First-principles data

formula	symmetry	system	functional	result
AgAl3As2Se2	P-4m2, tetragonal	-	rMS-RPBEl	average volume per atom 24.4 Å³/atom
vulcanite CuTe	Pmmn, orthorhombic	-	HSE06+D3(BJ)	average electron speed at the Fermi level 8.600 10⁵ m/s
CuHg2GaTeS3	P1	-	r2SCAN+SOC	ΔHf -0.42 eV atom⁻¹
H2Mg2O3	P-3m1, trigonal	-	PBEsol+D3(BJ)	ΔHf -2.14 eV atom⁻¹
AlF4GaIn2O4	Cm, monoclinic	-	GGA-PBEsol	mass per unit volume 4.819 g/cm^3; mean distance to the closest neighbouring atom 1.886 Å; cell parameter a 11.72 Å; unit-cell edge length b 6.625 Å; lattice constant c 4.139 Å; ∠(a, c) of the conventional cell 90.00 deg
Ge3N8SiSn2	R3m, rhombohedral	uniaxial strain ∥ [0001]: -0.75%	PET-OMat-S (machine-learned potential)	E_strain 0.770 meV per atom; uniaxial normal stress (compression negative) -2.951 GPa
Nb4N2PAs	P-6m2	-	r²SCAN	density of states within about 0.2 eV of the Fermi energy 0.468 states/eV per atom
AlIn2NSb2	P3m1, trigonal	-	r²SCAN	cell parameter a 4.168 Å; lattice constant c 10.35 Å; mass per unit volume 5.480 g/cm^3; mean distance to the closest neighbouring atom 2.381 Å; shortest N–neighbor distance in the first coordination shell 1.856 Å; maximum first-shell bond length around nitrogen 1.856 Å